{"compound": "a Si dangling bond (backed by three C) with added SH near the interface of SiO2 on the polar faces of 4H-SiC", "system": "0.8 Å into the 4H-SiC from interface 1, the Si face, (0001), of 4H-SiC against SiO2", "method": "HISS", "remark": "one site in one model; one charge is only metastable; a lower structure may be missing; the passivant also bonds to other atoms; the same calculation in HSE06 missed its lab check", "position of the +2/+1 charge transition level relative to the valence-band maximum of 4H-SiC [eV]": -0.13}